Computed values

ordered Hg$_{0.2}$Zn$_{0.8}$Se in R3m | r2SCAN+rVV10 | formation energy -0.69 eV/atom
CaTiGeO5 in C2/c | r²SCAN | formation energy -2.86 eV/atom
HgAu$_2$GeSeS$_3$ in Cm | HSE | formation energy -0.17 eV/atom
InGa$_2$N$_3$ in Cmc2$_1$ | HSE06+D3 | formation energy -0.43 eV/atom